Simulation summary

Crystal; Symmetry; System; Functional; Distance between the In-Sb neighbours that the load stretches most (at 0% shear strain) [Å]; Distance between the In-Sb neighbours that the load stretches most (at 1.4% shear strain) [Å]; Distance between the In-Sb neighbours that the load stretches most (at 3.5% shear strain) [Å]; Distance between the In-Sb neighbours that the load stretches most (at 7% shear strain) [Å]; Distance between the In-Sb neighbours that the load stretches most (at 10.5% shear strain) [Å]; Distance between the In-Sb neighbours that the load stretches most (at 14% shear strain) [Å]
InSb; F-43m; in shear on (111) along [1-10], other stresses relaxed; r2SCAN; 2.840; 2.840; 2.841; 2.845; 2.851; 2.859